{"formula": "TiV19O20", "sg": "P-1", "xc": "r²SCAN+U", "compression modulus [GPa]": 185}